DFT results

Formula, Symmetry, Functional, Remark, top zone-centre optical mode [cm⁻¹]
SrAgAs, Immm, HSE06, without LO-TO splitting, 203
Nb2LiNaTe4, P-3m1, PBEsol, without LO-TO splitting, 319
Nb4Al3Mo2, P-3m1, MACE-MPA-0 (machine-learned potential), without LO-TO splitting, 343
Os3Cr, Pmmn, HISS, without LO-TO splitting, 282